{"compound": "orthorhombic (Pca2_1) Hf₀.₅Zr₀.₅O₂(001) ferroelectric capacitor with Mo(110) electrodes at zero bias", "system": "8 cation planes thick, ordered alloy, bcc Mo strained to fit the film, abrupt single-domain model, polarization counted from cubic fluorite, with Ta in place of the metal of the electrode's first plane at its top interface, at the bottom electrode", "method": "r²SCAN+rVV10", "remark": "this method missed its lab check; includes any change in the interface's bonding", "Φ_n(P away from electrode) − Φ_n(P toward electrode) [eV]": 0.07, "effective screening length of the electrodes [Å]": 0.006}